Simulation summary

According to r²SCAN+rVV10, VSCl in C2/m, monoclinic has a DOS within ~0.2 eV of E_F of 0.552 states/eV per atom.
At the PBEsol+D3 level, alpha-cristobalite SiO2 in P41212 shows a hole effective mass (harmonic mean over directions) of 1.633 m_e.